formula	space group	theory	result
BaNi$_{2}$V$_{2}$O$_{8}$	R$\bar{3}$, No. 148	r²SCAN+U	average self-force constant of Ba 63 N/m; average self-force constant of Ni 195 N/m; average self-force constant of V 779 N/m; average self-force constant of O 237 N/m
Hf4Al3	P6/mmm	r2SCAN	resistivity temperature coefficient α at 300 K 0.36 % per K; electrical resistivity at 77 K 3.4 uOhm cm; electrical resistivity ρ at 300 K of a 8 nm wire oriented along the most favourable of the three axes 19 uOhm cm; electronic mean free path λ at T = 300 K weighted by contribution to the current 12 nm; Drude relaxation time at 300 K 19 fs; electronic thermal conductivity from the Wiedemann–Franz law at 300 K 35 W/m-K
RbGaH2AsO4F3	C2/c	r2SCAN	rms displacement of H along the a axis at 298 K 0.149 Å; root-mean-square displacement of hydrogen atoms along b at 298 K 0.192 Å; u$_{rms}$ of H along c at 298 K 0.215 Å; rms displacement of As along the a axis at 298 K 0.095 Å; root-mean-square displacement of arsenic atoms along b at 298 K 0.112 Å; u$_{rms}$ of As along c at 298 K 0.112 Å
Tl2WCl6	I4/mmm	r²SCAN+U+rVV10	convex hull distance ΔE$_{hull}$ 0.0 meV atom⁻¹; volumetric mass density 5.69 g cm⁻³